r2SCAN-D4//ωB97X-D3(BJ) gives the gas-phase dissociative ionization e⁻ + Si(O)HMe → SiHMe + O⁺ + 2 e⁻ (remark: not checked against measurements) a thermochemical threshold energy at 0 K of 20.32 eV. scalar-relativistic MP2 gives a two-atom system of uncharged Br and Pt in free space (lowest-lying state found, central collision (b = 0), energy in the centre-of-mass frame) (remark: not checked against measurements) a distance of closest approach (at 300 eV) of 0.936 Å, a distance of closest approach (at 1000 eV) of 0.693 Å and a distance of closest approach (at 3000 eV) of 0.510 Å. r2SCAN+rVV10//rev-vdW-DF2 gives the C(CHCH)CHCHCHCHCH ring adsorbed on Mo(321) (remark: the same calculation in rev-vdW-DF2 missed its lab check) a formation energy (against CH4(g) and H2(g)) of 6.26 eV. r2SCAN+rVV10 predicts that the 180° domain wall on the (31-40) plane in wurtzite AlN (IDB* structure, kink-kink separation 3.5 cells, kink-mediated wall motion using the existing kinks, ε_biax = +5% (⊥ polar axis)) (remark: not checked against measurements; small changes of the gap are unreliable) has a calculated band gap (of a single domain, on the supercell's k-mesh) of 3.9 eV, a calculated band gap (with the walls, on the supercell's k-mesh) of 3.8 eV, a valence band edge relative to a single domain's of 0.06 eV and a conduction band edge relative to a single domain's of -0.03 eV.